{"compound": "VTiO4", "space_group": "Cmmm", "system": "(010) surface, 6.5 Å film", "method": "PBE", "magnetic moment per atom [μ_B/atom]": 0.2}
{"compound": "FeCo7", "space_group": "P-6m2", "method": "PBEsol", "magnetic moment per atom [μ_B/atom]": 1.7}
{"compound": "cubic GaMo4S8(001) surface", "system": "film thickness 9.8 Å", "method": "PBE", "magnetic moment per atom [μ_B/atom]": 0.1}
{"compound": "CdMnTe2", "space_group": "P-3m1", "system": "(10-10) surface, 11.0 Å film", "method": "PBE", "remark": "not the ground state", "magnetic moment per atom [μ_B/atom]": 1.2}